Q: What does HSE12s+SOC give for WZn2Ga (P4/mmm)?
A: The V/N is 14.5 Å^3/atom.

Q: What does DFT (LDA) give for cubic Nb3Pd (#223)?
A: The density of electronic states g(E) within roughly 0.4 eV on either side of the Fermi level is 1.093 states/eV per atom, the Hill shear modulus is 75.24 GPa, the Young's modulus (Voigt–Reuss–Hill average) is 202.0 GPa, the elastic stiffness constant C11 is 376.8 GPa, the elastic stiffness constant C12 is 132.0 GPa and the elastic stiffness constant C44 is 53.74 GPa.

Task: estimate the DFT-PBEsol result for tetragonal Ni2PdSn (#123).
Answer: density of electronic states g(E) within roughly 0.4 eV on either side of the Fermi level 0.754 states/eV per atom, Hill shear modulus 78.63 GPa, Young's modulus (Voigt–Reuss–Hill average) 206.6 GPa, maximum zone-centre vibrational frequency of the computational cell 259.7 cm-1, VRH Poisson's ratio 0.314 and longitudinal wave velocity of the polycrystalline aggregate 5.258 km s⁻¹

Task: estimate the DFT-r2SCAN result for VMo4 (R-3m).
Answer: unit-cell parameter a 4.405 angstrom, c 13.51 angstrom, volumetric mass density 9.542 g/cm^3 and mean NN distance 2.685 angstrom

Task: estimate the PET-MAD-S 1.6 (machine-learned potential) result for In4AuCu (I422).
Answer: bulk modulus B_0 61 GPa

Q: What does DFT-HSE06 give for tetragonal RbKPb2Sb2 (#99)?
A: The theoretical bandgap energy is 0.00 eV.

Q: What does DFT-PBEsol give for tetragonal Sc2CuAl (#123)?
A: The elastic stiffness constant C13 is 75.01 GPa, the elastic stiffness constant C33 is 117.5 GPa, the elastic stiffness constant C44 is 73.76 GPa, the intraband plasma frequency ω_p (isotropic average) is 3.843 eV, the in-plane Drude plasma frequency is 3.728 eV and the ω_p ∥ c is 4.062 eV.

Experimentally, unstrained CaSnO3 (Pnma) has a static permittivity of 14 (ceramic).
Task: estimate the r2SCAN+D3(BJ)-ATM result for orthorhombic calcium stannate (#63) (-1% uniaxial strain along [100]).
Answer: total (electronic + ionic) dielectric constant 12.1

Task: estimate the PET-OMAD-S (machine-learned potential) result for orthorhombic scandium digermanide (#63) (+2.4% uniaxial strain along [001]) (remark: without LO-TO splitting).
Answer: highest phonon wavenumber at q = 0 (without LO–TO splitting) 262 cm-1

Task: estimate the WC result for monoclinic Ir2SbAsSe2 (#4) (remark: doubtful: it includes the strain energy of another functional's geometry).
Answer: mixing energy relative to IrSbSe and IrAsSe in the P213 structure 30.70 meV/atom

Task: estimate the TASK result for tetragonal BaCaH2N2 (#109).
Answer: CBM effective mass 0.45 mₑ

Task: estimate the WC result for B1 lanthanum nitride (remark: doubtful: it includes the strain energy of another functional's geometry).
Answer: energy relative to wurtzite -27.98 meV/atom

Task: estimate the DFT-HSE06 result for tetragonal tin diselenide (#122) (-4.5% uniaxial strain along [110], other dimensions held).
Answer: mean NN distance 2.535 angstrom, distance from selenium to the closest atom in its first coordination shell 2.535 angstrom and longest center-to-vertex distance in the Se coordination polyhedron 2.537 angstrom

Task: estimate the PBEsol+DMFT result for monoclinic Hf2VCN2 (#8) (on the lattice of Nb2VCN2).
Answer: long-time d-shell moment in the paramagnet (maximum over sites) 0.282 μ_B, maximum equal-time d-shell moment 1.704 μ_B and ratio of the quasiparticle effective mass to the band mass 1.157

Q: What does DFT-r2SCAN give for hexagonal Mo4AlSnC2 (#187)?
A: The V/N is 14.0 Å^3/atom.

Q: What does DFT (LDA) give for CsAg2F3 (Immm)?
A: The E_form is -1.61 eV atom⁻¹.

Task: estimate the TM result for orthorhombic NaAgTe (#67).
Answer: V/N 30.0 Å^3/atom

Q: What does DFT (LDA) give for monoclinic Ba2Sc2O5 (#12)?
A: The theoretical lowest direct bandgap is 3.785 eV.

Q: What does DFT-PBEsol give for rhombohedral HgZn3S3Te (#160)?
A: The E_form is -0.52 eV atom⁻¹.

Task: estimate the DFT-r2SCAN result for cubic Mg2AlNbO6 (#225).
Answer: optical transition energy (median) 7.731 eV

Q: What does r2SCAN+SOC give for monoclinic CsRb3Br8 (#8)?
A: The E_form is -1.48 eV atom⁻¹.

Q: What does DFT-PBEsol give for cubic strontium metasilicate (#221) (-0.8% uniaxial strain along [110])?
A: The strain energy is 0.880 meV/atom and the uniaxial normal stress (compression negative) is -3.272 GPa.

Task: estimate the PET-OMat-S (machine-learned potential) result for HgZn4SSe4 (R3m) (remark: without LO-TO splitting).
Answer: highest phonon wavenumber at q = 0 (without LO–TO splitting) 299 cm-1

Q: What does DFT-PBEsol give for trigonal tantalum hemicarbide (#162)?
A: The density of electronic states g(E) within roughly 0.2 eV on either side of the Fermi level is 0.365 states/eV per atom.

Task: estimate the TPSS result for tetragonal Ga4As2BiP (#82) (-0.8% biaxial strain in the (110) plane) (remark: doubtful: the gap is so narrow that the bands may be crossed or inverted).
Answer: theoretical bandgap energy 0.08 eV

Task: estimate the r2SCAN+SOC result for Sc3Sb2S (P-3m1).
Answer: density of electronic states g(E) within roughly 0.2 eV on either side of the Fermi level 0.333 states/eV per atom

Task: estimate the DFT (LDA) result for Mg4Cl3FAt4 (I-42m).
Answer: V/N 26.2 Å^3/atom

Q: What does DFT-PBEsol give for cubic Nb3Ni (#223)?
A: The density of electronic states g(E) within roughly 0.2 eV on either side of the Fermi level is 1.141 states/eV per atom, the Hill shear modulus is 84.69 GPa, the Young's modulus (Voigt–Reuss–Hill average) is 222.3 GPa, the elastic stiffness constant C11 is 373.5 GPa, the elastic stiffness constant C12 is 109.5 GPa and the elastic stiffness constant C44 is 62.46 GPa.

Task: estimate the DFT-r2SCAN result for cubic Al4N3P (#215) (remark: without LO-TO splitting).
Answer: highest phonon wavenumber at q = 0 (without LO–TO splitting) 592 cm-1

Task: estimate the PET-OMat-S (machine-learned potential) result for tetragonal CaIrCoSi2 (#119).
Answer: bulk modulus B_0 127 GPa

Task: estimate the AM05 result for hexagonal HfZr2 (#191) (-0.5% biaxial strain in the (0001) plane).
Answer: V/N 21.7 Å^3/atom

Task: estimate the revTPSS result for orthorhombic Al2Sn2SeS3 (#42) (remark: doubtful: it includes the strain energy of another functional's geometry).
Answer: E_form -0.71 eV atom⁻¹